hexagonal diamond Si, +1.5% shear strain between [11-20] and [0001] by vdW-DF3-opt1 (remark: doubtful) -> CBM effective mass 0.27 m_0 [measured: unstrained Si (phase not stated): electron mass 0.19 m_e (smallest effective mass)]